When an ordered monolayer of the phosphonic acid C12H11O3P (R-PO(OH)2 → RPO3H* + ½ H2, R = biphenyl-4-yl) on Rh(111) (clean surface) (4.02 molecules per square nanometre, with 2 in the computational cell) is calculated with rev-vdW-DF2 (remark: not checked against measurements), the energy of reaction per attached molecule starting from the unfunctionalised substrate and the gas (negative if downhill) is -2.27 eV, the energy change per unit area on reaction of the gas with the uncoated surface (negative if energy is released) is -9.1 eV/nm² and the work function Φ of the uncoated substrate is 5.45 eV.
We ran r2SCAN-D4//ωB97X-D3(BJ) on the gas-phase ligand-exchange reaction CoCl$_{2}$ + Si$_{2}$H$_{6}$ → CoHCl + SiH$_{3}$SiH$_{2}$Cl (remark: not checked against measurements; the saddle lies below the separated products) and found that its H(TS) − H(separated reactants) at 298 K on the quartet path is 30.8 kJ/mol.
We ran r2SCAN+rVV10 on Mn at the CSL interface of Ir(111) with two graphene layers (one solute atom per 0.83 nm², matched at 13:16 surface cells, rotated by 13.9°, graphene strained by -0.5% and -0.5%) (remark: the same calculation in r2SCAN missed its lab check; an idealized interface, with no sites tried inside the graphene) and found that its W$_{sep}$(with solute) − W$_{sep}$(clean) per solute atom (Rice-Wang, solute on the graphene fracture surface) is 4.23 eV and its change in the work of separation per unit interface area, solute segregated to the graphene fracture surface is 0.82 J m-2.
When Al(CH$_{3}$)$_{3}$ adsorbed on the CH$_{3}$-precovered Al-terminated Al$_{3}$Ti(110) surface (8.6 CH$_{3}$/nm²) (surface cell area 1.4 nm²) is calculated with rev-vdW-DF2 (remark: the surface itself rearranges; the layer rearranges into a lower form than its reference; an adsorbed state may be short-lived; it may split as it lands; the layer has a lower arrangement that the search missed; the layer is metastable), the adsorption-induced work function shift Δφ is 0.25 eV and the maximum harmonic vibrational wavenumber of the adsorbate is 2999 1/cm.
When the vacancy–H complex ($\mathrm{Vac_{N}}$–$\mathrm{H_{i}}$) in boron nitride (space group F$\bar{4}$3m) (charge 0, C3v symmetry, local vibrational mode: the only one, mainly a stretch of B-H) is calculated with DFT-r2SCAN, the H→D isotope shift of the defect's harmonic vibrational frequency is -863.6 1/cm, the harmonic H/D frequency ratio with the defect's H replaced by D is 1.364 and the vibrational isotope shift Δν in the harmonic approximation with one B lying 1.10 Å from the defect's H changed from ¹¹B to ¹⁰B is 11.0 1/cm.
When the HfN/ZnO/HfN stack in short circuit ((0001)-oriented wurtzite film, Hf-terminated (111) electrodes) (8 cation layers thick, rock-salt HfN strained to match the film, single domain) is calculated with PBEsol with a finer k-mesh on r2SCAN+rVV10 geometries (remark: the same calculation in r2SCAN+rVV10 missed its lab check; an interface reacted; sensitive to the k-mesh; a band edge is near the Fermi level in r2SCAN+rVV10, so carriers may spill into the film; includes any change in the interface's bonding), the Δφ$_{Bn}$ on switching P from pointing toward the electrode to pointing away from it is -0.07 eV.
We ran rev-vdW-DF2 on the dissociation (CH$_{3}$)$_{3}$CNH$_{2}$* → (CH$_{3}$)$_{3}$CNH* + H* on the Mo(110) surface precovered with 1.1 toluene molecules per nm² (surface cell area 1.75 nm²) (remark: this method missed its lab check on clean surfaces' barriers; any barrier to entering the layer is left out) and found that its energy of the activated complex relative to the reactant in the gas phase is -0.57 eV.
We ran DFT (LDA) on Sc-substituted Pbca HfO$_{2}$ (antipolar orthorhombic), Sc/(all cations) = 12.5%, compensating O vacancy site fraction = 3.12% (Hf$_{28}$Sc$_{4}$O$_{62}$ SQS supercell, one configuration, matched to the polar phase's (001) plane at -2% biaxial strain, own lowest-energy orientation) (remark: not checked against measurements) and found that its shortest edge length of the pseudo-cubic unit cell is 4.887 Å, its intermediate pseudocubic lattice parameter is 5.051 Å and its long-axis lattice parameter of the pseudocubic cell is 5.179 Å.
When a C atom (in C3H10AlN2O; bonded to 3 H and C; one of 2 alike) of the adsorbed product of the step N-AlMe(OiPr)* + N2H4 → N-Al(OiPr)(NHNH2)* + CH4 (earlier: AlMe2(OiPr) monomer binds at N-H and loses Me as CH4) on AlN(10-10), with one NH2 on each top Al and one H on each top N (coverage 1.08 per nm²) is calculated with HSE06 ΔSCF on r2SCAN+rVV10 geometries (remark: its lab check passed, but had no case like this; the product may have lower forms), the C 1s BE (vs. E$_{vac}$ of the adsorbate-free surface, one-point calibration to experiment) is 289.36 eV.
We ran ωB97M-V//ωB97X-D3(BJ) on gaseous NbCl4(C2H4) (name: tetrachloro(ethylene)niobium) (remark: not checked against measurements) and found that its EA_adiab is 2.98 eV.
When a C atom (bonded to 3 H and N; C-N 1.35 Å; one of 2 alike) of intact adsorbed ZrCp(NMe2)3 on Ir(111), with a quarter layer of O in fcc hollows (2×2) (coverage 0.98 per nm²) is calculated with PBEsol ΔSCF on r2SCAN+rVV10 geometries (remark: not checked against measurements), the C 1s XPS chemical shift vs. C bonded to 3 H and N in gas-phase CpZr[N(CH3)2]3 (adsorbate-free surface work function added) is -0.35 eV.
We ran rev-vdW-DF2 on the dissociation of adsorbed MoOCl$_{4}$ into adsorbed MoCl$_{4}$ and O on the Mo-covered, Si-terminated Mo$_{3}$Si(110) surface (17.7 Mo nm⁻²) (surface cell area 1.35 nm²) (remark: this method missed its lab check on clean surfaces' barriers; an adsorbed state may be short-lived; it may split as it lands; the saddle has no imaginary mode on a rigid slab; a reactant or product has no intact minimum) and found that its E$_{TS}$ − E$_{IS}$, with the adsorbed reactant as initial state is 0.18 eV.